crystal; symmetry; system; theory; remark; result
AlC4Zr6; No. 11; -; mBEEF; -; mean density of states in a window of roughly ±0.4 eV centred on E_F 0.341 states/eV per atom
Ga4Al4N5As3; Cm; -; HSE; -; mean density of states in a window of roughly ±0.4 eV centred on E_F 0.035 states/eV per atom
Rh2Sb; No. 62; neutral Sb vacancy, 24-atom cell; OFR2; -; mean density of states in a window of roughly ±0.4 eV centred on E_F 0.858 states/eV per atom
C3N3Nb5W; No. 156; -; GGA-PBEsol; -; mean density of states in a window of roughly ±0.4 eV centred on E_F 0.378 states/eV per atom
FeLa2O6Zn; No. 148; neutral Fe-on-Zn antisite defect, 40-atom cell; r2SCAN+rVV10; -; "mean density of states in a window of roughly ±0.4 eV centred on E_F 0.161 states/eV per atom; spin polarisation of the electronic states near the Fermi level 54.71 %; total magnetization of the cell 21.99 Bohr magnetons; largest local magnetic moment (spin contribution) 3.717 Bohr magnetons"
TbNiBC; P4/nmm; Fe substituting for Ni, 1 in 8; GGA-PBEsol; -; "mean density of states in a window of roughly ±0.4 eV centred on E_F 1.579 states/eV per atom; spin polarisation of the electronic states near the Fermi level -83.89 %; total magnetization of the cell 49.45 Bohr magnetons; largest local magnetic moment (spin contribution) 5.997 Bohr magnetons"
L12 InPt3; -; Au substituting for In, 1 in 8; WC; -; mean density of states in a window of roughly ±0.4 eV centred on E_F 0.788 states/eV per atom
YScIr; P31m; La substituting for Y, 1 in 9; SOGGA; -; mean density of states in a window of roughly ±0.4 eV centred on E_F 1.006 states/eV per atom
AlNTi2 MAX phase; -; Cl substituting for N, 1 in 8; GGA-PBEsol; -; mean density of states in a window of roughly ±0.4 eV centred on E_F 0.461 states/eV per atom
B2 RuTi; No. 221; La substituting for Ti, 12.5% La; GGA-PBEsol; -; mean density of states in a window of roughly ±0.4 eV centred on E_F 0.439 states/eV per atom
Bi2Fe; No. 140; -; r²SCAN; -; "mean density of states in a window of roughly ±0.4 eV centred on E_F 0.676 states/eV per atom; spin polarisation of the electronic states near the Fermi level -48.35 %; largest local magnetic moment (spin contribution) 2.835 Bohr magnetons"
Al2CoHfIr2Ti2; No. 115; -; OFR2; -; mean density of states in a window of roughly ±0.4 eV centred on E_F 0.709 states/eV per atom
ordered Hf0.5Ti0.5VSe4; -; neutral Hf-on-vanadium antisite defect in a sheet, 36-atom cell; GGA-PBEsol; doubtful; "mean density of states in a window of roughly ±0.4 eV centred on E_F 0.478 states/eV per atom; largest local magnetic moment (spin contribution) 0.898 Bohr magnetons"
C6Ti5Zr; No. 12; N substituting for C (site 1 of 2), 1 in 18; r2SCAN+D3(BJ); -; mean density of states in a window of roughly ±0.4 eV centred on E_F 0.148 states/eV per atom
Ag2BaInSe4; No. 121; neutral Ba vacancy, 32-atom cell; HSE12s; doubtful: the average over energy may be far from the value at the Fermi level itself, and can even change the other way; mean density of states in a window of roughly ±0.4 eV centred on E_F 0.269 states/eV per atom
Ir3La2Ru; No. 194; In substituting for Ir, 5.56% In; r2SCAN-L; -; mean density of states in a window of roughly ±0.4 eV centred on E_F 0.704 states/eV per atom
Nb2MoCu; P4/mmm; W substituting for Mo, 1 in 8; HSE12s; -; mean density of states in a window of roughly ±0.4 eV centred on E_F 0.631 states/eV per atom
Re2Si16Ta9; No. 1; far pair; GGA-PBEsol; -; "mean density of states in a window of roughly ±0.4 eV centred on E_F 0.393 states/eV per atom; pair association energy (negative favors association) -0.256 eV"
CaIn4Mg6; No. 187; Zn substituting for In (6-fold site), 1 in 12; HSE; -; mean density of states in a window of roughly ±0.4 eV centred on E_F 0.296 states/eV per atom
Ta2Mo6Se15Cl; Cm; -; r2SCAN+D3(BJ); -; mean density of states in a window of roughly ±0.4 eV centred on E_F 0.367 states/eV per atom
Ca2Ir3PtSi4; C222; Fe substituting for Ir (4-fold site), 1 in 9; HSE; -; mean density of states in a window of roughly ±0.4 eV centred on E_F 0.352 states/eV per atom
HfPd3SeTe7; No. 156; Pt substituting for Pd (site 3 of 3), 1 in 9; GGA-PBEsol; -; mean density of states in a window of roughly ±0.4 eV centred on E_F 0.431 states/eV per atom
PtTe2; No. 164; Nb substituting for Pt, 5.56% Nb; r²SCAN; -; mean density of states in a window of roughly ±0.4 eV centred on E_F 0.409 states/eV per atom
1T-Se2V; -; Sc substituting for vanadium, 1 in 9; r²SCAN; -; "mean density of states in a window of roughly ±0.4 eV centred on E_F 0.489 states/eV per atom; spin polarisation of the electronic states near the Fermi level 67.42 %; total magnetization of the cell 8.188 Bohr magnetons; largest local magnetic moment (spin contribution) 1.364 Bohr magnetons"
AuPt2Zn6; No. 12; Ag substituting for Zn (next to 3 Au, 4 Pt and 5 Zn), 1 in 24; HSEsol; -; mean density of states in a window of roughly ±0.4 eV centred on E_F 0.217 states/eV per atom
rock-salt InSe; Fm-3m; Sr substituting for In, 1 in 16; r²SCAN; -; mean density of states in a window of roughly ±0.4 eV centred on E_F 0.417 states/eV per atom
CoMoNbTi; No. 216; Ni substituting for Co, 1 in 8; SOGGA; -; mean density of states in a window of roughly ±0.4 eV centred on E_F 0.769 states/eV per atom
Ba3CaIr2O9; No. 164; N substituting for O (next to 2 Ir), 3.7% N; GGA-PBEsol; -; "mean density of states in a window of roughly ±0.4 eV centred on E_F 0.414 states/eV per atom; spin polarisation of the electronic states near the Fermi level -0.42 %; total magnetization of the cell 7.813 Bohr magnetons; largest local magnetic moment (spin contribution) 0.790 Bohr magnetons"
Al8Fe5; No. 217; Cd substituting for Al (12-fold site), 1 in 16; HSE; -; "mean density of states in a window of roughly ±0.4 eV centred on E_F 0.285 states/eV per atom; spin polarisation of the electronic states near the Fermi level -6.97 %; total magnetization of the cell 23.58 Bohr magnetons; largest local magnetic moment (spin contribution) 2.935 Bohr magnetons"
MnRhSi; No. 62; -; LDA; -; "mean density of states in a window of roughly ±0.4 eV centred on E_F 0.596 states/eV per atom; spin polarisation of the electronic states near the Fermi level -27.32 %; largest local magnetic moment (spin contribution) 3.242 Bohr magnetons"
Ge3Sc4; No. 220; -; TM; doubtful: the average over energy may be far from the value at the Fermi level itself, and can even change the other way; mean density of states in a window of roughly ±0.4 eV centred on E_F 0.510 states/eV per atom
K2NiF4-type O4Sr2V; -; Ni substituting for vanadium, 1 in 5; HSE; -; "mean density of states in a window of roughly ±0.4 eV centred on E_F 0.035 states/eV per atom; spin polarisation of the electronic states near the Fermi level 99.99 %; total magnetization of the cell 4 Bohr magnetons; largest local magnetic moment (spin contribution) 1.708 Bohr magnetons"